Computed values

Task: estimate the DFT-PBEsol result for the (10-10) surface of Ti2Co3Ga (P-3m1) (3.5 Å film).
Answer: net magnetic moment μ 0.00 μ_B/atom

Q: What does DFT-PBEsol give for the (100) surface of ordered Mg0.5Zn0.5O (Pmmn) (7.5 Å slab)?
A: The ⟨dNN⟩ is 2.046 angstrom, the slab thickness between the outermost nuclei is 5.961 angstrom and the minimum distance between any two atoms is 2.021 angstrom.